Within HSE06, missing O atom with F added, near the boundary of amorphous Al2O3 on amorphous InGaZn4O7 (z = 0.2 Å into amorphous InGaZn4O7, with z = 0 at interface 2) (remark: one site in one model; a lower structure may be missing; includes a wider rearrangement of the stack; not checked against measurements) is found to have a binding energy versus interstitial F 7.0 Å into amorphous InGaZn4O7, positive if bound, p-type limit with EF at the a-InGaZn4O7 VBM of 1.89 eV.